Calculated properties

formula  case  functional  remark  result
N on O's site in amorphous InGaZnO4 of low density (5.24 g/cm³)  at an O site originally bonded to Ga at 1.82 Å, Ga at 1.89 Å, Zn at 2.03 Å  HSE06 (relaxed in HSE06)  a learned potential made the glass; not checked against measurements, and a related check on crystals missed; one site in one model  incorporation energy of ½N2 into the O vacancy (initial charge 0, final charge -1, Fermi energy at the CBM, negative if exothermic) -0.25 eV; incorporation energy of ½N2 into the O vacancy (initial charge +2, final charge -1, Fermi energy at the CBM, negative if exothermic) 0.13 eV
O-site N dopant in amorphous InGaZnO (In/Ga/Zn = 4/2/3)  mean over sites  DD-PBE0  a learned potential made the glass; not checked against measurements, and a related check on crystals missed; the sites that gave a value needn't be typical  incorporation energy of ½N2 into the O vacancy (initial charge +2, final charge -1, Fermi energy at the CBM, negative if exothermic) -0.48 eV
F-doped amorphous In-Ga-O (one F_O, In:Ga = 2:1)  mean over sites  DD-PBE0  a learned potential made the glass; not checked against measurements; the sites that gave a value needn't be typical  incorporation energy of ½F2 into the O vacancy (initial charge 0, final charge +1, Fermi energy at the CBM, negative if exothermic) -4.37 eV; incorporation energy of ½F2 into the O vacancy (initial charge +2, final charge +1, Fermi energy at the CBM, negative if exothermic) -4.32 eV
O-site F dopant in amorphous InGaZnO (In/Ga/Zn = 1/3/2)  at an O site originally bonded to Ga at 1.87 Å, In at 2.07 Å, In at 2.07 Å  DD-PBE0  a learned potential made the glass; not checked against measurements; one site in one model  incorporation energy of ½F2 into the O vacancy (initial charge 0, final charge +1, Fermi energy at the CBM, negative if exothermic) -3.27 eV; incorporation energy of ½F2 into the O vacancy (initial charge +2, final charge +1, Fermi energy at the CBM, negative if exothermic) -5.78 eV